Task: estimate the ωB97X-D3(BJ) result for gaseous Mg(NHMe)(NEtMe)⁻ (doublet, anion of: (ethylmethylamido)(methylamido)magnesium).
Answer: shortest Mg-N distance (center to ligand) 1.967 Å, longest Mg-N distance (center to ligand) 1.987 Å and N-Mg-N angle 125 degrees